At the r2SCAN+rVV10 level, monoclinic molybdenum dioxide (010) grown on cubic zirconia (111), fit 2 (remark: this method failed a lab check: work of separation) shows a work of separation of 1.69 J/m².
According to r2SCAN with hybrid band edges, the Ge2Sc2O7/4H-SiC heterojunction (remark: a learned potential made the glass; this method failed a lab check: barrier for electrons) has an electron barrier of 0.291 eV.
According to r2SCAN+rVV10, cubic silver (110) grown on orthorhombic indium phosphate (112), fit 2 has a shortest distance across of 2.28 Å and an interface dipole of -1.59 eV.
According to r2SCAN+rVV10, Fd-3m Ge(110) on Fm-3m Li3Sb(110) has a work of separation of 1.36 J/m², a shortest distance across of 2.53 Å and an interface dipole of 0.917 eV.